{"compound": "Ba2AgSb", "space_group": "Amm2, No. 38", "method": "r²SCAN+rVV10", "per-atom electron population of the occupied Ba(5p) states": 6.0, "barycentre of the filled part of the Ba 5p band referenced to the Fermi energy [eV]": -13.87, "per-atom electron population of the occupied Ag(4d) states": 9.9, "barycentre of the filled part of the Ag 4d band referenced to the Fermi energy [eV]": -4.48, "per-atom electron population of the occupied Sb(5s) states": 1.8, "barycentre of the filled part of the Sb 5s band referenced to the Fermi energy [eV]": -8.51}